Computed values

rutile (O₂Ti), cobalt at the titanium position, charge -1, spin 2, about D2h symmetry, nucleus: Ti with 6 O at 1.94 to 1.99 Å, 3.55 Å from the atom with the most spin, mean of 4 alike by PBEsol on HSE06 geometries (remark: not checked against measurements; the ground state is unsure) -> quadrupole coupling eQVzz/h of ⁴⁷Ti -17.1 MHz
tetragonal O₃SrTi in I4/mcm, tetragonal, rhenium at the titanium position, charge 0, spin 3/2, about C4h symmetry, nucleus: Ti with 6 O at 1.93 to 1.96 Å, 3.92 Å from the atom with the most spin, mean of 6 alike by r2SCAN on HSE06 geometries (remark: not checked against measurements; some of the distortion may be the host's own) -> quadrupole coupling eQVzz/h of ⁴⁷Ti -4.03 MHz